At the detailed balance with unit sticking on optB88-vdW//rev-vdW-DF2 level, SiCl2 adsorbed at the Ni-terminated (100) face of δ-Ni2Si, with axes b < a < c (remark: the same calculation in rev-vdW-DF2 missed its lab check on binding energies) shows a lg(k_des/s⁻¹) at T = 200 °C of -9.3, a lg(k_des/s⁻¹) at T = 300 °C of -4.7 and a lg(k_des/s⁻¹) at T = 400 °C of -1.5. At the LDA level, Ba-substituted perovskite SrTiO3 (3 Ba on Sr sites per 4 formula units) (lowest arrangement found, (111) film at 0% biaxial strain, space group Pm, pseudocubic axes a ≤ b ≤ c) (remark: not checked against measurements; for one orientation of the dopants) shows a lattice parameter a of 3.920 Å, a b-axis length of 3.927 Å, a lattice parameter c of 3.927 Å, a cell volume divided by the number of formula units of 60.44 Å^3, a mean bridging-anion bond angle between neighbouring octahedra of 174.9 degrees and a maximum angular distortion of the unit cell from 90° of 0.1 degrees. At the PBE0-D3(BJ)//ωB97X-D3(BJ) level, gas-phase ligand exchange between MoO2F2 and Al(C2H5)3 to form MoO2(C2H5)F and Al(C2H5)2F (remark: not checked against measurements) shows a heat of reaction ΔH at 298 K of -87.3 kJ/mol. At the LAK on r2SCAN geometries level, an O atom (bonded to 1 In and 3 Zn at 1.98 to 2.12 Å) in amorphous 5:1:6 indium-gallium-zinc oxide (sample 4, generated by quenching, no defect introduced) (remark: such values missed their lab check; a learned potential made the glass) shows a ¹⁷O C_Q of 2.80 MHz. At the harmonic transition-state theory on optB88-vdW//rev-vdW-DF2 level, the decomposition of surface-bound IrI3 to surface-bound IrI2 and iodine adatom on Ir(111) (remark: the same calculation in rev-vdW-DF2 missed its lab check on barriers) shows a lg(k_fwd/s⁻¹) at 200 °C of 9.4, a lg(k_fwd/s⁻¹) at 300 °C of 9.9, a lg(k_fwd/s⁻¹) at 400 °C of 10.3 and a log₁₀(k_−1/s⁻¹), reverse step, per site with θ = 1 for each reacting adsorbate, T = 300 °C of 10.5. At the optB88-vdW//rev-vdW-DF2 level, the decomposition of surface-bound CH2CNHCH2 to surface-bound CH2CNHCH and hydrogen adatom on Rh(111) (remark: the same calculation in rev-vdW-DF2 missed its lab check) shows an activation energy from the adsorbed reactant of 0.74 eV. According to r2SCAN+rVV10//rev-vdW-DF2, gaseous Ga2(C2H7N2)2(Me)4 in the saturated vapor over solid Ga2(C2H7N2)2(Me)4 (C2H7N2 has SMILES CN(C)[NH-]) (P-1 phase, molecular solid, 1 formula unit in each primitive cell) (remark: the same calculation in rev-vdW-DF2 missed its lab check on differences between like compounds; melting and decomposition are ignored) has an equilibrium mole fraction at the temperature corresponding to a vapor pressure of 1 mmHg of 1. According to transition-state theory on ωB97M(2)//ωB97M-V, the gas-phase reaction SiH3(SiMe3) → SiH2 + SiHMe3 (remark: not checked against measurements; the saddle lies below the separated products) has a base-10 logarithm of the high-pressure limiting rate constant (in s⁻¹) at 200 °C of -6.4, a base-10 logarithm of the high-pressure limiting rate constant (in s⁻¹) at 300 °C of -2.3 and a base-10 logarithm of the high-pressure limiting rate constant (in s⁻¹) at 400 °C of 0.6.